Computed values

DFT (PBE) gives a 2D form of WTe2 (uniaxial ΔL/L_0 = +2% along the in-plane direction orthogonal to a shortest lattice vector) a lattice constant a of 3.464 Å, a lattice constant b of 6.438 Å, a mean distance to the nearest neighbour of 2.755 Å, a height between the outermost atoms of 4.164 Å, a shortest distance from Te to its first shell of neighbours of 2.711 Å and a longest distance from Te to its first shell of neighbours of 2.869 Å.